## cluster of 3 Pt atoms on Ti(0001), lowest form found, unreacted with the surface
RPBE results
remark: the same calculation in r2SCAN+rVV10 missed its lab check; the slab's magnetism may be an artefact
cluster binding energy per atom vs. separated adatoms on the surface (positive = bound): -0.05 eV
single-atom removal energy, referenced to an isolated adatom on the surface: -0.05 eV
energy per metal atom referenced to the bulk phase of the metal: -1.69 eV
binding energy per atom relative to free atoms (positive = bound): 6.52 eV

## β-Si3N4, P dopant on a Si site complexed with an O dopant on a N site, charge -1, spin 1/2, on the N site with 3 Si at a mean 1.73 Å, about C1 symmetry, nucleus: N with 2 Si at 1.73 to 1.74 Å and 1 P at 1.76 Å, 1.76 Å from the atom with the most spin
DD-PBE0 on HSE06 geometries results
remark: this charge is never the stable one
¹⁴N isotropic hyperfine coupling constant: 0.80 MHz
¹⁴N anisotropic hyperfine constant b (A∥ = a + 2b): 2.48 MHz
¹⁴N nuclear quadrupole coupling constant: -2.87 MHz
∫(ρ↑ − ρ↓) dV over the atom's Voronoi cell: 0.054 electrons

## low-density amorphous InGaZnO4 (4.75 g/cm³), O atom (bonded to 3 In; 3.05 Å from the defect) at an O vacancy (charge +2; the missing O was bonded to 3 In; nearest metals In at 2.2 Å, In at 2.3 Å, In at 2.6 Å, Ga at 3.3 Å and Zn at 3.7 Å)
LAK on r2SCAN geometries results
remark: such values missed their lab check; a learned potential made the glass; includes a lasting rearrangement of the glass
oxygen-17 quadrupolar coupling C_Q: 5.07 MHz

## Si(100)-(2×1) with F-saturated dimers (1 F on each dimer Si), one impact of a neutral 15 eV Ar atom, incident along the normal, aimed at a point 0.1 Å from the highest Si atom, on a line that passes 0.59 Å from F 1.5 Å above the top and 0.10 Å from Si at the top, slab at 0 K
r2SCAN+rVV10 on r2SCAN geometries results
remark: not checked against measurements; one trajectory, not a mean
E(relaxed slab) + E(departed species at rest) − E(initial slab) − E(free projectile): 2.79 eV

## layered Ruddlesden-Popper perovskite Ba3Ti2O7, (001) film at -2% biaxial strain, space group I4/mmm, the ideal Ruddlesden-Popper cell's axes a ≤ b, single domain at 0 K and fixed strain
DFT (PBEsol) results
remark: the same calculation in r2SCAN+rVV10 missed its lab check
mean static dielectric constant ε0: 143
static out-of-plane permittivity: 35.9
zero-frequency relative permittivity along a: 197
static dielectric tensor component εbb: 197
total (ionic + electronic) dielectric constant in the c direction: 35.9

## gas-phase bond cleavage in MnO3Cl⁻ yielding MnO3 + Cl⁻
ωB97M-V//ωB97X-D3(BJ) results
remark: not checked against measurements; unsure, as CCSD(T) disagrees; the double hybrid and the other functionals disagree
dissociation energy at 0 K: 2.64 eV

## Ca-Hf codoped zincblende AlN with 12.5% and 12.5% of the cations replaced, respectively, stress-free, one quasi-random Al36Ca6Hf6N48 cell
DFT (PBEsol) results
remark: not checked against measurements
ΔE relative to wurtzite: 69.4 meV per formula unit

## wet-chemical scission of the organosilicate low-k model compound SiF3–CH3 at its Si–C bond by OH⁻ plus N(CH3)4⁺ in aqueous medium, 3 further explicit waters, etchant at 1 mol/L, its parts already together, associative path
B3LYP-D4/C-PCM results
remark: this method missed its lab check
Gibbs energy change at 25 °C on going from the structure at the foot of the ωB97M-V barrier to the one at its top: 165.3 kJ mol⁻¹

## gas-phase reaction SiH3Cl + HF → SiH2FCl + H2
transition-state theory on ωB97M-V//PBE0-D3(BJ) results
remark: not checked against measurements; the barrier from the reactants' complex may be much higher
decadic logarithm of the rate per molecule (s⁻¹) at T = 200 °C with 100 Pa of the co-reactant: -9.3
decadic logarithm of the rate per molecule (s⁻¹) at T = 300 °C with 100 Pa of the co-reactant: -7.1
decadic logarithm of the rate per molecule (s⁻¹) at T = 400 °C with 100 Pa of the co-reactant: -5.5

## amorphous In-Ga-Zn oxide (In:Ga:Zn = 4:1:1), O atom (bonded to 3 In and 1 Ga; 3.04 Å from the defect) at interstitial H (charge -1; as a hydroxyl; nearest metals Zn at 2.5 Å, In at 2.8 Å, In at 2.8 Å, Ga at 3.0 Å and Ga at 3.1 Å)
r2SCAN meta-GGA results
remark: such values missed their lab check; a learned potential made the glass; it may ionize in a larger cell; metals trap two of the electrons, and in HSE06 such forms are almost never as stable as charge +1
oxygen-17 quadrupolar coupling C_Q: -2.02 MHz
asymmetry parameter η of the electric field gradient tensor: 0.23

## wurtzite AlN with Y on 16.7% of the cation sites, (0001) film at -2% biaxial strain, one quasi-random Al40Y8N48 cell, uniform polarization reversal through the layered hexagonal structure
DFT (PBEsol) results
remark: the same calculation in r2SCAN+rVV10 missed its lab check; real films switch at far lower fields
intrinsic switching field from the maximum slope of the energy path, forward: 39.6 MV/cm
intrinsic coercive field from the maximum slope of the switching path, backward: 38.9 MV/cm

## amorphous SiO2 surface with an OH density of 4.1 nm⁻², reaction [C6H4N3]* + MoO2Cl2 → Cl* + [C6H4N3]MoO2Cl at a full inhibitor layer of benzotriazole (bound by benzotriazole + OH* → C6H4N3* + H2O; 2.1 per nm²), less one molecule per cell,, 1.45 nm² cell
optB88-vdW//r2SCAN+rVV10 results
remark: not checked against measurements; one patch of a glass that a learned potential made; the reference layer relaxed to a lower form; the slab has a lower form
reaction energy with the products still adsorbed, referenced to the separated reactants: -0.32 eV

## clean copper (111) surface, reaction [C6H6N]* + HfCpCl3 → Cl* + [C6H6N]Hf(C5H5)Cl2 (HfCpCl3 = trichloro(cyclopentadienyl)hafnium) at a full inhibitor layer of aniline (bound by aniline → C6H6N* + ½ H2; 5.4 per nm²), 1.48 nm² cell, gas at 10 Pa
transition-state theory on optB88-vdW//r2SCAN+rVV10 results
remark: not checked against measurements; a surface atom is drawn up, over an unknown barrier; an inhibitor lifts off the surface, over an unknown barrier; from a constrained structure, not a true saddle; includes a rearrangement of the surface; the separated products may be too high; the top may be a constrained point on the way into the layer; the true top may be higher; with estimated vibrations
log10 of the net turnover frequency in s⁻¹ at 150 °C, neglecting competing reactions: -12.6
log10 of the net turnover frequency in s⁻¹ at 250 °C, neglecting competing reactions: -9.6
log10 of the net turnover frequency in s⁻¹ at 350 °C, neglecting competing reactions: -8.0

## B4 ZnO, As dopant on a Zn site, charge +3, no free-carrier scattering, 1e20 defects/cm³
PBEsol (partly with r2SCAN force constants) + T-matrix and Boltzmann transport results
remark: the same calculation in r2SCAN missed its lab check on dopants that give free carriers; the defect's scattering is probably a little low; the longest shear waves are probably too slow
average inverse phonon lifetime due to defects at 0.5 THz: 0.051 ns⁻¹
average inverse phonon lifetime due to defects at 1 THz: 0.77 ns⁻¹

## Co (P63/mmc), suspended (11-20)-oriented film, 0.74 nm in thickness,, 6 atomic layers
DFT (PBEsol) results
optimized spacing between layers 1 and 2, counted from the top surface: 1.093 Å
optimized spacing between layers 2 and 3, counted from the top surface: 1.269 Å
optimized spacing between layers 3 and 4, counted from the top surface: 1.219 Å

## amorphous ternary oxide containing indium and zinc in a mole ratio of 1 to 1, In atom (bonded to 6 O at 2.06 to 2.34 Å), defect-free, quenched sample 3
HSE06 on r2SCAN geometries results
remark: such values missed their lab check, which had only other elements; a learned potential made the glass
quadrupole coupling constant C_Q of ¹¹⁵In: -281 MHz

## slab model of the monoclinic Hf0.5Zr0.5O2 (001) surface (P21/c, free-standing, 6 cation layers), Hf and Zr in alternate planes, with 2 HF taken up on each face per 27 Å² cell
r2SCAN+rVV10 results
remark: not checked against measurements; sensitive to the arrangement of H
mean cation–anion bond length in cation layer 1 (numbered from the higher-vacuum-level side): 2.110 Å
mean cation–anion bond length in cation layer 2 (numbered from the higher-vacuum-level side): 2.135 Å
mean cation–anion bond length in cation layer 3 (numbered from the higher-vacuum-level side): 2.134 Å
mean cation–anion bond length in cation layer 4 (numbered from the higher-vacuum-level side): 2.134 Å
mean cation–anion bond length in cation layer 5 (numbered from the higher-vacuum-level side): 2.133 Å
mean cation–anion bond length in cation layer 6 (numbered from the higher-vacuum-level side): 2.114 Å

## bixbyite In2O3 (Ia-3), Ge on In's site next to interstitial F, charge +1, spin 1/2, on the In site with 6 O at a mean 2.18 Å, about C1 symmetry, nucleus: In with 6 O at 2.12 to 2.28 Å, 3.55 Å from the atom with the most spin
HSE06 hybrid DFT results
remark: a lower, rearranged state exists
CQ(¹¹⁵In): 144 MHz
ηQ: 0.87
∫(ρ↑ − ρ↓) dV over the atom's Voronoi cell: -0.001 electrons
s-orbital spin population in the atom's PAW sphere: -0.001 electrons
net p-electron spin within the atom's projector augmented-wave sphere: -0.001 electrons

## isolated system of one neutral iodine atom and one neutral osmium atom, lowest electronic state found, head-on collision, by centre-of-mass energy
scalar-relativistic MP2 results
remark: not checked against measurements; lacks spin-orbit coupling, which matters here
distance of closest approach at 1 eV: 1.992 Å
distance of closest approach at 3 eV: 1.911 Å
distance of closest approach at 10 eV: 1.750 Å
distance of closest approach at 30 eV: 1.541 Å
distance of closest approach at 100 eV: 1.273 Å

## formation of Mo(NH2O)(OH)Cl2 from MoO2Cl2 and NH3 via gas-phase addition
transition-state theory with Eckart tunneling on ωB97M-V//ωB97X-D3(BJ) results
remark: not checked against measurements; spin-contaminated; part of the path wasn't followed, so the barrier may be higher; needs a change of spin, so may be far slower; may be far slower at low pressure
common logarithm of the limiting high-pressure reaction probability per collision via the singlet route at 100 °C: -45.5
common logarithm of the limiting high-pressure reaction probability per collision via the singlet route at 200 °C: -36.9
common logarithm of the limiting high-pressure reaction probability per collision via the singlet route at 300 °C: -31.3
common logarithm of the limiting high-pressure reaction probability per collision via the singlet route at 400 °C: -27.3

## Ba2BiSb2 (Immm), r2SCAN structure, axes a < b < c
r2SCAN meta-GGA results
remark: without dispersion, so weakly bound layers or chains may lie too far apart
(ρ₀λ)_a, constant mean free path: 35.9 ×10⁻¹⁶ Ω m²
resistivity–mean free path product for transport along b, constant-λ approximation: 12.9 ×10⁻¹⁶ Ω m²
product of bulk resistivity and electron mean free path for current along c, with constant mean free path: 258 ×10⁻¹⁶ Ω m²
constant-mean-free-path ρλ (harmonic mean over the three principal axes): 27.5 ×10⁻¹⁶ Ω m²

## the gas-phase dissociative electron attachment e⁻ + BF2(NH2) → BF(NH2) + F⁻
B2GP-PLYP-D3(BJ)//ωB97X-D3(BJ) results
remark: not checked against measurements
thermodynamic energy threshold E_thr at 0 K: 3.89 eV

## the reaction CCHCHCCHCO* → CHCCHCHC* + CO* on Ir(111)
harmonic transition-state theory on optB88-vdW//rev-vdW-DF2 results
remark: the same calculation in rev-vdW-DF2 missed its lab check on barriers
log10 k_fwd (s⁻¹) at 200 °C: 10.4
log10 k_fwd (s⁻¹) at 300 °C: 11.0
log10 k_fwd (s⁻¹) at 400 °C: 11.5
log10 of the reverse rate constant in s⁻¹ at 300 °C, per site at unit coverages: 0.6

## hexagonal Laves phase MoBe2, r2SCAN structure
r2SCAN + spin-orbit coupling results
(ρ₀λ)_a, constant mean free path: 19.2 ×10⁻¹⁶ Ω m²
product of bulk resistivity and electron mean free path for current along c, with constant mean free path: 11.8 ×10⁻¹⁶ Ω m²
constant-mean-free-path ρλ (harmonic mean over the three principal axes): 15.9 ×10⁻¹⁶ Ω m²

## gas-phase dissociative ionization e⁻ + EtCpH → C5H5 (SMILES [C]1=CC=CC1) + C2H5⁺ + 2 e⁻, parent molecule: 1-ethylcyclopentadiene
PBE0-D3(BJ)//ωB97X-D3(BJ) results
thermodynamic energy threshold E_thr at 0 K: 12.59 eV

## bare Ru(0001), bis(cyclopentadienyl)ruthenium adsorbed on a full inhibitor layer of aniline (bound by aniline → C6H6N* + ½ H2; 1.9 per nm²), 1.57 nm² cell
r2SCAN+rVV10 results
remark: not checked against measurements
molecular adsorption energy (negative if bound): -0.93 eV

## SrOs2P2 (I4/mmm), r2SCAN structure
DFT (PBEsol) results
average carrier speed at the Fermi level: 5.23 ×10⁵ m/s

## isolated system of one neutral scandium atom and one neutral manganese atom, lowest electronic state found, spin-unrestricted
scalar-relativistic r2SCAN results
⟨S²⟩ value at R = 0.5 Å: 2.01
⟨S²⟩ value at R = 0.6 Å: 0.00
⟨S²⟩ value at R = 0.7 Å: 0.00
⟨S²⟩ value at R = 0.8 Å: 0.00
⟨S²⟩ value at R = 0.9 Å: 0.00
⟨S²⟩ value at R = 1 Å: 0.00

## Ca/Si co-substituted wurtzite GaN with cation-site fractions of 4.17% Ca and 4.17% Si, stress-free, one quasi-random Ga44Ca2Si2N48 cell, uniform polarization reversal through the layered hexagonal structure
r2SCAN+rVV10 results
mean anion displacement relative to the cations: 1.277 Å
average effective charge carried by an anion during switching: -2.97 e

## EtI adsorbed on bare Mo(110), coverage 0.89 per nm², reacted: split into C2H5 (on Mo) and I (on Mo), 1 I-C bond opened
rev-vdW-DF2 results
remark: the same calculation in r2SCAN+rVV10 missed its lab check; other products may be lower
ΔE_ads, reactive, from the gas phase (exothermic < 0): -3.42 eV

## monoclinic HfO2 of space group P21/c doped with Gd (12.5% of cation sites) and Si (6.25% of cation sites), compensated by vacancies on 3.12% of O sites, stress-free, one quasi-random Hf26Gd4Si2O62 cell
DFT (PBEsol) results
average low-frequency dielectric constant at constant strain: 17.5
ε_min^S (static, smallest principal value): 15.0
ε2^S (static, ε1^S ≤ ε2^S ≤ ε3^S, principal values): 17.9
largest principal static εr at constant strain: 19.6

## the gas-phase dissociative electron attachment e⁻ + WOBr3 → WBr3⁻ + O
ωB97M-V//ωB97X-D3(BJ) results
remark: not checked against measurements
thermodynamic energy threshold E_thr at 0 K: 4.78 eV